Calculated properties

At the r2SCAN+rVV10 level, bis(ethylbenzene)molybdenum adsorbed on Ru (0001), bare (in-plane cell area 1.01 nm²) (remark: crowded by its periodic images; the adsorbed molecule has a nearly broken bond) shows a shortest adsorbate–surface Mo–Ru distance (Mo of the adsorbate, Ru of the surface) of 2.37 angstrom, a shortest adsorbate–surface C–Ru distance (C of the adsorbate, Ru of the surface) of 2.17 angstrom, a shortest adsorbate–surface H–Ru distance (H of the adsorbate, Ru of the surface) of 1.84 angstrom, a maximum Mo-C bond elongation upon adsorption of 79 % and a Bader net charge of the adsorbate of -0.31 e.
According to r2SCAN+rVV10, SiHMe3 adsorbed on Si(110), with one H on each top Si atom (associative (non-dissociative) adsorption at 0.80 nm⁻²) (remark: not checked against measurements) has an adsorbate binding energy Eb (more negative = stronger binding) of -0.27 eV.
According to r2SCAN, a Zn atom (bonded to 4 O; 3.82 Å from the defect) at interstitial H (charge +1; as a hydroxyl; nearest metals Zn at 2.6 Å, Zn at 2.6 Å, In at 2.8 Å, In at 2.9 Å and Ga at 3.2 Å) in low-density a-InGaZnO4 (ρ = 5.24 g/cm³) (remark: not checked against measurements; a learned potential made the glass; without the cell's charged background, about 0.2 eV higher per unit of positive charge; with the core hole its sign may differ) has an initial-state Zn 1s core-level shift (CLS) from the mean Zn binding energy in the defect-free film of -0.05 eV and an initial-state chemical shift of the Zn 1s XPS binding energy from the same atom's defect-free value of -0.06 eV.
According to ωB97M(2)//PBE0-D3(BJ), the gas-phase reaction [In(NEt2)3]2 → 2 In(NEt2)3 (remark: not checked against measurements) has a dissociation enthalpy at 298 K of 185.5 kJ mol⁻¹.
According to r2SCAN ΔSCF on r2SCAN+rVV10 geometries, a surface Ge atom (bonded to 3 Ge, and to Si of the adsorbate; 0.4 Å below the adsorbate-free surface's top heavy atom) beside reacted SiH2Cl2 (split into ClH2Si (on Ge) and Cl (on Ge)) on bare Ge(100) in the p(2×2) buckled-dimer reconstruction (surface coverage 0.78 nm⁻²) (remark: its lab check passed, but had no case like this; a 3p hole stands in for the 3d one; other products may be lower) has a Ge 3d5/2 BE (vs. E_vac of the adsorbate-free surface, one-point calibration to experiment) of 33.86 eV, a XPS chemical shift of Ge 3d5/2 from the substrate component of 0.06 eV, a Ge 3d5/2 core-level shift excluding final-state screening, relative to the same line of the substrate of -0.04 eV and a final-state contribution to the Ge 3d5/2 core-level shift relative to the substrate peak of 0.10 eV.
At the harmonic transition-state theory on RPBE//rev-vdW-DF2 level, Cl atom transfer from adsorbed SiClN(CH3)2 to the Si-terminated Mo3Si(110) surface, leaving SiN(CH3)2* shows a 200 °C forward rate constant, log10(k/s⁻¹) of 9.5, a 300 °C forward rate constant, log10(k/s⁻¹) of 10.2, a 400 °C forward rate constant, log10(k/s⁻¹) of 10.8 and a 300 °C reverse rate constant per site at unit coverages, log10(k/s⁻¹) of 13.1.
At the HSE06 on r2SCAN+rVV10 geometries level, Hf0.5Zr0.5O2 (polar orthorhombic Pca2₁) doped with B on 12.5% of the cation sublattice and charge-balanced by vacancies on 3.12% of O sites (stress-free, one Hf14Zr14B4O62 SQS, homogeneous ferroelectric reversal, oxygen shifting across the cation planes via the Pbcm phase) (remark: not checked against measurements) shows an energy barrier for polarization reversal of 246.4 meV per formula unit.
According to rev-vdW-DF2 on r2SCAN+rVV10 geometries, the reaction Si-H + H2O → Si-OH + H2 of one molecule with one Si-H bond in hydrogenated amorphous silicon-carbon alloy (a-SiC:H) with 42 at.% H (model composition Si40C44H60) (single site chosen for low product energy, bond length: 1.49 Å, attacked Si coordination: 1 H + 3 C, leaving H coordination: 1 Si) (remark: not checked against measurements; the glass is a bond-switching model) has an insertion energy of the intact molecule from the gas phase to a site beside the bond in the empty glass of -0.35 eV.